Calculated properties

CuGaSi₂P₄ (space group I-42m) | r²SCAN | calculated band gap: 0.67 eV
Co2TiSb (space group Fm-3m) | r²SCAN | net magnetization: 0.75 μB/atom [experiment: saturation moment per atom = 0.405 μB (low temperature compared to Tc, SQUID magnetometry)]
Mn₅PtSn₂ (space group P-4m2) | r²SCAN | net magnetization: 1.33 μB/atom
WOs₂B (space group Pnma) | GGA-PBE | net magnetization: 0.00 μB/atom
YCo₂B₆ (space group Cmmm) | r²SCAN | D_calc: 5.64 g/cm³ | E_hull (compound itself excluded from the hull): 56 meV per atom | cohesion energy: 6.07 eV/atom | DOS at EF: 0.38 per eV per atom
K3CrO(CO3)2 (space group Cmmm) | r²SCAN+U | net magnetization: 0.00 μB/atom
Li7N2Cl (space group C2/m) | r²SCAN | cell volume per atom: 11.3 Å3/atom
MoKrI3 (space group P63/mmc) | HSE06+D3 | calculated band gap: 2.55 eV
Cs2CuSb (space group C2/m) | HSE | calculated smallest direct band-gap energy Eg,dir: 1.57 eV
PdAuF₅ (space group P-1) | HSE | largest local moment: 1.39 μ_B | spontaneous magnetization: 0.00 T | energy gain of the FM state over the most stable alternative spin configuration: -98 meV per magnetic atom
GaGe₃O₆ (space group Pmn2₁) | r²SCAN | E_f: -1.66 eV/atom
CuMn₂O₃ (space group Immm) | r²SCAN | net magnetization: 0.00 μB/atom
CaYB₈ (space group Cmmm) | r²SCAN | cell volume per atom: 10.3 Å3/atom
(C₂H₂N₄)(Cl₂) (space group P-1) | r²SCAN+D4 | D_calc: 1.77 g/cm³ | E_hull (compound itself excluded from the hull): 552 meV per atom
CrZrF₆ (space group P-1) | r²SCAN+U | G: 14.1 GPa | elastic modulus: 26 GPa
TmAu₃ (space group I4/mmm) | GGA-PBE | G: 27.1 GPa | elastic modulus: 75 GPa
Na₄PtO₄ (space group C2/m) | r²SCAN | D_calc: 4.98 g/cm³ | E_hull (compound itself excluded from the hull): 70 meV per atom | cohesion energy: 3.64 eV/atom
Li₆MgHfO₆ (space group R3) | r²SCAN | E_f: -2.52 eV/atom
HfOs₃ (space group Pm-3m) | GGA-PBE | E_f: -0.06 eV/atom
LaRuI (space group P-3m1) | r²SCAN+rVV10 | cell volume per atom: 31.4 Å3/atom
K2WTcO6 (space group Fm-3m) | r²SCAN+rVV10 | D_calc: 6.32 g/cm³ | cohesion energy: 5.60 eV/atom | DOS at EF: 0.085 per eV per atom
Mo₃SbS₃ (space group R-3) | r²SCAN+rVV10 | net magnetization: 0.00 μB/atom
Cs₃PaSe₄ (space group Pnma), non-spin-polarized | r²SCAN+rVV10 | E_f: -1.44 eV/atom
Ca5Ni13Ga2 (space group P-3m1) | r²SCAN+rVV10 | E_f: -0.14 eV/atom